Calculated properties

Task: estimate the r2SCAN result for trigonal CaYCo₂Ge₂ (P3̄m1, no. 164) (remark: doubtful: it relaxed to a cell whose proportions differ from the given one's by over 8%).
Answer: B0 87 GPa

Q: What does mTASK give for CaTlAlS4 (Cmcm) (remark: doubtful)?
A: The CBM effective mass is 0.40 m_0.